Calculations on a two-dimensional crystal of Sb8Se6Te3S3 with PBE yield a directionally averaged hole effective mass (harmonic mean) of 0.530 m0. With r2SCAN+rVV10, we obtain for GeSb2Se2Te2 in No. 160 a directionally averaged hole effective mass (harmonic mean) of 0.339 m0. With RPBE, we obtain for In2AlGa3N6 in No. 157 a directionally averaged hole effective mass (harmonic mean) of 0.409 m0. With optB88-vdW, we obtain for Al6AsP5 in No. 8 a directionally averaged hole effective mass (harmonic mean) of 0.336 m0. Calculations on HfSnS4 in Pc with AM05 (remark: doubtful: the gap is so narrow that the bands may be inverted) yield a directionally averaged hole effective mass (harmonic mean) of 0.550 m0. Calculations on MgSiO3 (magnesium metasilicate) in No. 12 with PBE yield a directionally averaged hole effective mass (harmonic mean) of 2.658 m0. With PBEsol, we obtain for Cs2O6BrCl in No. 8 a directionally averaged hole effective mass (harmonic mean) of 2.463 m0, an arithmetic mean of the Voigt and Reuss shear moduli of 9.54 GPa and an E_VRH of 24.15 GPa. With r2SCAN+D3(BJ), we obtain for In4TeSeS2 in No. 8 a directionally averaged hole effective mass (harmonic mean) of 0.313 m0. Calculations on Al10Sb5PAs4 in No. 1 with PBEsol yield a directionally averaged hole effective mass (harmonic mean) of 0.345 m0 and a mixing energy relative to Al5P3As2 and Al5Sb3As2 in the Imm2 structure of 10.40 meV/atom. With LDA, we obtain for In3AgNa2S6 in No. 12 a directionally averaged hole effective mass (harmonic mean) of 0.452 m0. Calculations on Si3GeC2O2S2 in No. 1 with PBE (remark: doubtful) yield a directionally averaged hole effective mass (harmonic mean) of 2.553 m0. Calculations on Sc2InAlO6 in No. 8 with PBE yield a directionally averaged hole effective mass (harmonic mean) of 2.090 m0. With BLYP, we obtain for Pb5S4Se in R-3m (remark: doubtful) a directionally averaged hole effective mass (harmonic mean) of 0.150 m0. Calculations on In2NCl in No. 31 with PBE+D3(BJ) yield a directionally averaged hole effective mass (harmonic mean) of 0.621 m0. With PBE, we obtain for Li2CS2O in No. 9 (remark: doubtful) a directionally averaged hole effective mass (harmonic mean) of 2.705 m0. Calculations on Mg2GeSiN4 in No. 7 with rVV10 yield a directionally averaged hole effective mass (harmonic mean) of 1.562 m0. Calculations on Ga4Rb3CsS8 in No. 5 with r2SCAN yield a directionally averaged hole effective mass (harmonic mean) of 1.770 m0 and a mixing energy relative to CsGaS2 and RbGaS2 in the C2/c structure of 2.355 meV/atom. Calculations on In3Al2GaP2As4 in C2 with r2SCAN yield a directionally averaged hole effective mass (harmonic mean) of 0.160 m0. With LDA, we obtain for InYSiGeO7 in No. 1 a directionally averaged hole effective mass (harmonic mean) of 1.624 m0 and a mixing energy relative to YInSi2O7 and YInGe2O7 in the C2 structure of 7.881 meV/atom. With PBEsol, we obtain for Sn3Cd2ZnO6 in No. 8 a directionally averaged hole effective mass (harmonic mean) of 0.317 m0 and a mixing energy relative to CdSnO2 and ZnSnO2 in the Cm structure of 9.029 meV/atom. With PBE+rVV10L, we obtain for a two-dimensional crystal of molybdomenite (lead selenite) (layer count 2) a directionally averaged hole effective mass (harmonic mean) of 3.202 m0. Calculations on Ge2SeTe in P21/m with r2SCAN+rVV10 yield a directionally averaged hole effective mass (harmonic mean) of 0.472 m0. Calculations on K3CsP2O6F2 in No. 31 with r2SCAN (remark: doubtful) yield a directionally averaged hole effective mass (harmonic mean) of 4.107 m0. Calculations on VNbTa2O10 in No. 6 with r2SCAN yield a directionally averaged hole effective mass (harmonic mean) of 2.437 m0. With LDA, we obtain for Mg3Cd3S4Se2 in No. 156 a directionally averaged hole effective mass (harmonic mean) of 0.475 m0. With r2SCAN, we obtain for a two-dimensional crystal of Mo2S3Se (remark: doubtful) a directionally averaged hole effective mass (harmonic mean) of 2.891 m0. Calculations on a two-dimensional crystal of MoWS2Se2 in No. 6 (1 ML) with PBE+D3(BJ) yield a directionally averaged hole effective mass (harmonic mean) of 0.527 m0. Calculations on InSc2YN4 in No. 119 with PBE yield a directionally averaged hole effective mass (harmonic mean) of 0.408 m0, an arithmetic mean of the Voigt and Reuss shear moduli of 117.8 GPa, an E_VRH of 288.8 GPa, an elastic modulus C11 of 308.4 GPa and an elastic modulus C12 of 106.1 GPa. With PBE+D3(BJ), we obtain for ZrHf3S4Se4 in No. 6 a directionally averaged hole effective mass (harmonic mean) of 0.719 m0. With r2SCAN, we obtain for Ba4Sn3PbS8 in P1 a directionally averaged hole effective mass (harmonic mean) of 0.588 m0 and a mixing energy relative to BaSnS2 and BaPbS2 in the P21/c structure of 2.408 meV/atom. Calculations on Al4Ga2InScO12 in No. 6 with PBEsol (remark: doubtful) yield a directionally averaged hole effective mass (harmonic mean) of 2.946 m0. Calculations on a two-dimensional crystal of orthorhombic germanium selenide (1 ML) with LDA (remark: doubtful) yield a directionally averaged hole effective mass (harmonic mean) of 0.127 m0.